Within r2SCAN+rVV10, melt-quenched amorphous Hf-La-O-N (cation ratio Hf:La = 50:50, N/(N+O) = 0.5) (remark: a learned potential made the glass) is found to have a mass per unit volume of 7.793 g/cm^3, a tensile modulus of 97.8 GPa, a mean coordination of the cations of 5.70, an average bond distance of 2.326 Å and a formation energy per atom (E_form) of -2.65 eV/atom.
Within r²SCAN, melt-quenched amorphous Hf-La-O-N (cation ratio Hf:La = 59:41, N/(N+O) = 0.21) (remark: a learned potential made the glass) is found to have a DC dielectric constant of 22.7.
Within r2SCAN+rVV10, amorphous B51H28N21 at 2.017 g/cm³ (remark: a learned potential made the glass) is found to have a tensile modulus of 172 GPa, an average number of nearest neighbors per atom of 4.42, an average bond distance of 1.644 Å, a formation energy per atom (E_form) of -0.378 eV/atom and a hydrostatic pressure of 4.9 GPa.
Within r2SCAN+rVV10, amorphous Sb27As7Se66 (remark: a learned potential made the glass) is found to have a mass per unit volume of 4.984 g/cm^3, a tensile modulus of 19.3 GPa, an average bond distance of 2.576 Å and a formation energy per atom (E_form) of -0.109 eV/atom.